Simulation summary

Si(100)-(2×1), with one F on each dimer atom, etch step (*Ge)SiF3 → *GeF + SiF2(g) (SiF2 leaving; once the site has reacted with 2 F2; Ge in place of three of the site's Si neighbours), 1.18 nm² cell
functional: r2SCAN+rVV10
ΔZPE for the step to the separated products: -0.10 eV